{"formula": "Sn2GeSiO6", "sg": "R3", "xc": "rVV10", "heat of formation [eV per atom]": -1.93}
{"formula": "CoTaO3", "sg": "R-3", "xc": "r2SCAN meta-GGA", "heat of formation [eV per atom]": -2.19}
{"formula": "CsRb2AuC4N4", "sg": "Cc", "xc": "PET-MAD-S 1.6 (machine-learned potential)", "heat of formation [eV per atom]": -0.27}
{"formula": "Ca2PdPtH8", "sg": "C2/m", "xc": "vdW-DF-cx", "heat of formation [eV per atom]": -0.49}
{"formula": "GaAlPN", "sg": "P3m1", "xc": "HSE06 hybrid DFT", "remark": "doubtful: it includes the strain energy of another functional's geometry", "heat of formation [eV per atom]": -0.44}
{"formula": "In3Ir2Ag", "sg": "P4/mmm", "xc": "DFT-LDA", "heat of formation [eV per atom]": -0.02}
{"formula": "InGa5P4As2", "sg": "P3m1", "xc": "HSE06 hybrid DFT", "heat of formation [eV per atom]": -0.44}
{"formula": "ZnLaPt", "sg": "P4/nmm", "xc": "rVV10", "heat of formation [eV per atom]": -0.87}
{"formula": "Co6Zn3Si2Ge", "sg": "Cmmm", "xc": "DFT-LDA", "heat of formation [eV per atom]": -0.39}
{"formula": "LaCuP2", "sg": "I-4m2", "xc": "DFT (PBEsol)", "heat of formation [eV per atom]": -0.92}
{"formula": "SnAu2Sb", "sg": "Pm", "xc": "r2SCAN+D3(BJ)", "remark": "doubtful: it includes the strain energy of another functional's geometry", "heat of formation [eV per atom]": -0.05}
{"formula": "TiMoRu3Ir3", "sg": "P4mm", "xc": "rVV10", "heat of formation [eV per atom]": -0.32}
{"formula": "Be5Zr", "sg": "P6/mmm", "xc": "rSCAN", "heat of formation [eV per atom]": -0.27}
{"formula": "CaNiZnSi2", "sg": "I-4m2", "xc": "DFT (PBEsol)", "heat of formation [eV per atom]": -0.51}
{"formula": "FrLaS2", "sg": "P63/mmc", "xc": "PET-MAD-S 1.6+D3(BJ) (machine-learned potential)", "heat of formation [eV per atom]": -2.20}
{"formula": "Ag2HgGeSe4", "sg": "I-4", "xc": "MS1", "heat of formation [eV per atom]": -0.19}